Simulation summary

[harmonic transition-state theory on RPBE//rev-vdW-DF2] loss of a C atom from CC(O)CHC(C)O* to the Mo(111) surface, leaving CC(O)CHCO* + C*: log10(k_f/s⁻¹) at 200 °C = 5.4, log10(k_f/s⁻¹) at 300 °C = 6.8, log10(k_f/s⁻¹) at 400 °C = 7.8, log10 of the reverse reaction rate per site in s⁻¹ at unit coverages and 300 °C = 3.1
[harmonic transition-state theory on RPBE//rev-vdW-DF2] reaction Mo(N(CH3)2)2(NH3)* → Mo(N(CH3)2)2* + NH3* on Mo/N-terminated β-Mo2N(001): log10(k_f/s⁻¹) at 200 °C = 7.2, log10(k_f/s⁻¹) at 300 °C = 8.7, log10(k_f/s⁻¹) at 400 °C = 9.8
[harmonic transition-state theory on optB88-vdW//rev-vdW-DF2] the reaction Ru(cyclo[CH2CHCHCHCHCH])* → Ru* + cyclo[CH2CHCHCHCHCH]* on Ru(0001) precovered with 9.8 O per nm², 1.02 nm² cell (remark: the same calculation in rev-vdW-DF2 missed its lab check on clean surfaces' barriers; the barrier may be too high, as the path starts above the reactants' lowest state; the layer rearranges into a higher form than its reference, and a lower one may exist; DFT didn't follow the whole path): log10(k_f/s⁻¹) at 200 °C = -18.5, log10(k_f/s⁻¹) at 300 °C = -13.3, log10(k_f/s⁻¹) at 400 °C = -9.7
[harmonic transition-state theory on rev-vdW-DF2] SiClI* → SiCl* + I* on the Si-terminated C54-TiSi2(111) surface (remark: this method missed its lab check on barriers): log10(k_f/s⁻¹) at 200 °C = 8.2, log10(k_f/s⁻¹) at 300 °C = 9.0, log10(k_f/s⁻¹) at 400 °C = 9.5, log10 of the reverse reaction rate per site in s⁻¹ at unit coverages and 300 °C = 7.8